{"compound": "amorphous 5:1:3 indium-gallium-zinc oxide", "system": "In atom (bonded to 6 O; to 5 O without the defect; 2.63 Å from the defect) at interstitial H (charge -1; as a hydroxyl; nearest metals Zn at 2.4 Å, In at 2.6 Å, In at 2.7 Å, In at 2.7 Å and In at 2.8 Å)", "method": "DFT-r2SCAN", "remark": "such values missed their lab check, which had only other elements; a learned potential made the glass; it may ionize in a larger cell; metals trap two of the electrons, and in HSE06 such forms are almost never as stable as charge +1", "QCC C_Q for In-115 [MHz]": 122, "asymmetry η_Q of the quadrupole coupling tensor": 0.84}
{"compound": "InGaZnO4 (amorphous)", "system": "In atom (bonded to 6 O; 2.91 Å from the defect) at interstitial H (charge -1; as a hydroxyl; nearest metals Ga at 2.5 Å, In at 2.7 Å, In at 2.9 Å, In at 2.9 Å and Zn at 3.0 Å)", "method": "DFT-r2SCAN", "remark": "such values missed their lab check, which had only other elements; a learned potential made the glass; it may ionize in a larger cell; metals trap two of the electrons, and in HSE06 such forms are almost never as stable as charge +1; includes a lasting rearrangement of the glass", "QCC C_Q for In-115 [MHz]": 305, "asymmetry η_Q of the quadrupole coupling tensor": 0.66}
{"compound": "amorphous In-Ga-Zn oxide (In:Ga:Zn = 4:1:1)", "system": "In atom (bonded to 5 O; 3.92 Å from the defect) at an O vacancy (charge +2; the missing O was bonded to 2 In and 1 Ga; nearest metals In at 2.1 Å, In at 2.2 Å, Ga at 2.2 Å, In at 3.2 Å and In at 3.9 Å)", "method": "HSE06 on r²SCAN geometries", "remark": "such values missed their lab check, which had only other elements; a learned potential made the glass", "QCC C_Q for In-115 [MHz]": 259}
{"compound": "non-crystalline In-Ga oxide of metal composition In:Ga = 3:1", "system": "In atom (bonded to 6 O; 3.64 Å from the defect) at an O vacancy holding two H (charge +2; as one H on metal and a hydroxyl; the missing O was bonded to 1 In and 2 Ga; nearest metals In at 1.8 Å, Ga at 1.8 Å, Ga at 2.7 Å, Ga at 2.9 Å and Ga at 3.5 Å)", "method": "LAK on r²SCAN geometries", "remark": "such values missed their lab check, which had only other elements; a learned potential made the glass", "QCC C_Q for In-115 [MHz]": 219}